PBE run on scandium aluminum phosphide (ScAlP₂) (P3m1) finished: lowest zone-center optical phonon frequency (negative if imaginary) = 74.68 cm^-1, relative permittivity εr (electronic contribution, averaged over directions) = 8.788, long-wavelength index of refraction (isotropic average) = 2.965
SevenNet-0 (machine-learned potential) run on strontium calcium oxide (Sr₂CaO₃) (P3̄m1), (0001)-plane biaxial strain: -2.4% finished: lowest zone-center optical phonon frequency (negative if imaginary) = 93.54 cm^-1
PET-MAD-S 1.6 (machine-learned potential) run on RbPbIClBr (Pmmm) finished: lowest zone-center optical phonon frequency (negative if imaginary) = -48.43 cm^-1
PBE run on Mg5ZnO6 (P2/m), -3.6% uniaxial strain along [001] finished: lowest zone-center optical phonon frequency (negative if imaginary) = 149.2 cm^-1, relative permittivity εr (electronic contribution, averaged over directions) = 3.426, long-wavelength index of refraction (isotropic average) = 1.851